Simulation summary

Crystal & Space group & Case & Method & Result \\
\hline
CoTa2O6 & P42/mnm & (100) surface & r²SCAN & surface energy per unit area 1.26 J/m^2 \\
Mg₂MnGa₃ & Cmcm & - & a learned potential, on slabs that it relaxed and DFT didn't & weighted surface energy ⟨γ⟩ from the Wulff construction (slabs optimised with an ML potential, not with DFT) 1.07 J/m^2; area fraction of the dominant facet family in the Wulff shape (MLIP-relaxed slabs, no DFT relaxation) 23 %; Wulff shape flatness (MLIP-relaxed slabs, no DFT relaxation) 1.1; equilibrium morphology elongation (slabs optimised with an ML potential, not with DFT) 1.164; Wulff shape sphericity (MLIP-relaxed slabs, no DFT relaxation) 0.96 \\